DFT results

At the r2SCAN+rVV10 with HSE06 band edges level, Fm-3m InTe(100) on F-43m ZnSe(110) (remark: this method failed a lab check: a barrier's change between two metals on one substrate) shows an n-type Schottky barrier height of 1.08 eV and a p-type Schottky barrier height of 1.26 eV. At the r2SCAN+rVV10 with HSE06 band edges level, a cubic ThN(110) contact on tetragonal AgAlSe2(101) (remark: this method failed a lab check: a barrier's change between two metals on one substrate) shows an n-type Schottky barrier height of 0.56 eV and a p-type Schottky barrier height of 1.75 eV. At the r2SCAN+rVV10 with HSE06 band edges level, single-layer WS2 on a Cr(100) electrode (remark: the sheet didn't stay whole; this method failed a lab check: a barrier's change between two contacts, against spectra) shows an n-type Schottky barrier height of 0.922 eV and a p-type Schottky barrier height of 1.144 eV. At the r2SCAN+rVV10 with HSE06 band edges level, a cubic LaSe(100) contact on X1-La2SiO5(010) (remark: this method failed a lab check: a barrier's change between two metals on one substrate) shows an n-type Schottky barrier height of 1.06 eV and a p-type Schottky barrier height of 5.18 eV. According to r2SCAN with HSE06 band edges, Sc on AlGaN2(000-1) (remark: this method failed its lab check) has an n-type Schottky barrier height of 1.45 eV and a p-type Schottky barrier height of 2.74 eV. According to r2SCAN+rVV10 with HSE06 band edges, the tetragonal zirconia-structured ZrO2(101)–Sr(111) interface has an n-type Schottky barrier height of 0.51 eV. According to r2SCAN+rVV10 with HSE06 band edges, monolayer GeS on Pd(111) (remark: this method failed a lab check: a barrier's change between two contacts, against spectra) has an n-type Schottky barrier height of 1.035 eV and a p-type Schottky barrier height of 1.365 eV. According to r2SCAN+rVV10 with HSE06 band edges, a rhombohedral PdCoO2(0001) contact on trigonal CaCd2P2(0001) (remark: this method failed a lab check: a barrier's change between two metals on one substrate) has an n-type Schottky barrier height of 0.32 eV and a p-type Schottky barrier height of 1.30 eV. At the r2SCAN with HSE06 band edges level, Er on top of Cd2SeTe(110) (remark: this method failed a lab check: a barrier's change between two contacts on one III–V crystal; this method failed a lab check: a barrier's change between two nitrides or other such compounds on Si or Ge; 4f levels left out) shows an n-type Schottky barrier height of -0.52 eV and a p-type Schottky barrier height of 1.61 eV. At the r2SCAN+rVV10 with HSE06 band edges level, P41212 Ti5Si4(100) on P63mc CdBr2(0001) [4H polytype] (remark: this method failed a lab check: a barrier's change between two metals on one substrate) shows an n-type Schottky barrier height of 0.78 eV and a p-type Schottky barrier height of 3.11 eV. At the HSE06 level, C in place of Si at the interface of NiSi2(001) on Si(001) (1.69×10¹⁴ per cm²) (remark: another sort of site lies lower; an idealized interface; the same calculation in r2SCAN failed its lab check) shows an electron Schottky barrier height of 0.48 eV and a SBH for holes of 0.67 eV. According to r2SCAN with HSE06 band edges, MgPd on top of BP(001) (remark: this method failed its lab check) has an n-type Schottky barrier height of 1.26 eV and a p-type Schottky barrier height of 0.69 eV. At the r2SCAN with HSE06 band edges level, Hf on top of CdS(10-10) (remark: this method failed a lab check: a barrier's change between two contacts on one III–V crystal; this method failed a lab check: a barrier's change between two nitrides or other such compounds on Si or Ge) shows an n-type Schottky barrier height of 0.02 eV and a p-type Schottky barrier height of 2.14 eV. According to r2SCAN+rVV10 with HSE06 band edges, a D03 Fe3Si(110) contact on zinc-blende AlSb(110) (remark: this method failed a lab check: a barrier's change between two metals on one substrate) has an n-type Schottky barrier height of 0.91 eV and a p-type Schottky barrier height of 0.64 eV. According to r2SCAN with HSE06 band edges, AuSn on top of GaP(001) (remark: this method failed its lab check) has an n-type Schottky barrier height of 1.18 eV and a p-type Schottky barrier height of 1.05 eV. According to r2SCAN+rVV10 with HSE06 band edges, a cubic LaZn(110) contact on monoclinic InTaO4(110) (remark: this method failed a lab check: a barrier's change between two metals on one substrate) has an n-type Schottky barrier height of 0.96 eV and a p-type Schottky barrier height of 4.40 eV.